Calculated properties

When tetragonal LaAg5F8 (I-4m2) is calculated with r2SCAN+rVV10+SOC, the calculated energy band gap is 1.25 eV.
When rhombohedral LaCuZn2 (R3m) is calculated with rMS-RPBEl (remark: doubtful: it includes the strain energy of another functional's geometry), the formation enthalpy is -0.26 eV atom⁻¹.
We ran DFT (r2SCAN) on AlGeP (P3m1) and found that its formation enthalpy is -0.43 eV atom⁻¹.
When GaAlB2P4 (Amm2) (-3% biaxial strain in the (001) plane) is calculated with PET-MAD-S 1.6 (machine-learned potential), the mean atomic volume is 15.0 Å3/atom.
When trigonal Mn2Ga2Ge (P-3m1) is calculated with SevenNet-0 (machine-learned potential), the bulk modulus is 85 GPa.
When InGa3AsSb3 (R3m) is calculated with hybrid DFT (HSE06) (remark: without LO-TO splitting), the highest optical phonon frequency at Γ is 251 cm^-1.
We ran DFT (r2SCAN) on tetragonal La2InGa (P4/mmm) and found that its mean atomic volume is 28.9 Å3/atom.
We ran PET-OMat-S (machine-learned potential) on orthorhombic AlB3P2Sb2 (Cmm2) and found that its wavenumber of the lowest-lying optical phonon at the Brillouin zone centre (negative if imaginary) is 103.1 cm^-1.
We ran PET-OMat-S (machine-learned potential) on trigonal Zr3TiBi2As2 (P3m1) and found that its bulk modulus is 96 GPa.
When unstrained Zn2GeO4 (R-3) is measured, the refractive index is 1.769 (at 589 nm, middle principal value). We ran DFT (r2SCAN) on orthorhombic zinc germanate (Imma) (with the lattice vectors of Zn2SiO4) and found that its wavenumber of the lowest-lying optical phonon at the Brillouin zone centre (negative if imaginary) is 100.6 cm^-1, its average high-frequency dielectric constant is 3.998 and its direction-averaged n(0) is 2.000.
When monoclinic K4Pt2SeS3 (C2) is calculated with hybrid DFT (HSE06) (remark: doubtful: it includes the strain energy of another functional's geometry), the enthalpy of mixing ΔH_mix from the Immm end members K2PtSe2 and K2PtS2 is 4.688 meV per atom.
We ran PET-OMAD-S+D3(BJ) (machine-learned potential) on stannite copper magnesium tin selenide and found that its mean κ_lat (T = 300 K) is 2.993 W m-1 K-1, its κ_lat ⊥ c at room temperature is 3.271 W m-1 K-1, its c-axis component of the lattice thermal conductivity tensor at room temperature is 2.438 W m-1 K-1 and its mean κ_lat of the monoisotopic crystal at room temperature is 3.025 W m-1 K-1.